Computed values

| crystal | symmetry | method | result |
|---|---|---|---|
| KBiCl₄ | C2/c | r2SCAN shifted to the HSE06 gap+SOC | n∞ 1.87; optical permittivity ε_opt 3.48; 589 nm refractive index 1.94; birefringence in the long-wavelength limit 0.050; double refraction for 589 nm light 0.051; Abbe number 14 |
| Al₂CrO₅ | Cmcm | r2SCAN+U shifted to the HSE06 gap | n∞ 2.01; optical permittivity ε_opt 4.06; 589 nm refractive index 2.12; birefringence in the long-wavelength limit 0.191; double refraction for 589 nm light 0.301; direct absorption onset at α = 1 μm⁻¹ 2.66 eV |